Calculated properties

BEEF-vdW predicts that a thin (112̄0)-oriented layer of KYbS₂ (about 8 Å thick, with Cs for the outermost K) (remark: 4f levels left out) has a theoretical electronic band gap of 2.29 eV.